First-principles data

When MgO6Si2Zn (space group Cm) is calculated with r2SCAN meta-GGA, the mean electron mass is 0.39 electron masses.
We ran DFT (PBEsol) on Li2S4SnSr (space group I-42m) (under uniaxial strain of +1.2% in the [100] direction) (remark: doubtful) and found that its mean electron mass is 0.48 electron masses.
We ran DFT (PBEsol) on Ag2GePbSe4 (space group Ama2) and found that its mean electron mass is 0.28 electron masses.
We ran r2SCAN meta-GGA on O6PbSr2Zr (space group Fm-3m) and found that its mean electron mass is 0.38 electron masses.